DFT results

Stillinger-Weber (force field) gives Cd₂Zn₆S₅Te₃ [P3m1] an elastic stiffness coefficient c44 of 27.56 GPa, a ν (Hill average) of 0.332, a longitudinal acoustic velocity (polycrystalline average) of 5.199 km s⁻¹, a transverse sound velocity v_t of the polycrystalline aggregate of 2.607 km s⁻¹ and a Debye temperature from elastic constants of 301.1 K.

optPBE-vdW predicts that V₅Ir₄Pd [P4/mmm] has a DOS near E_F (about ±0.2 eV) of 1.140 states/eV per atom.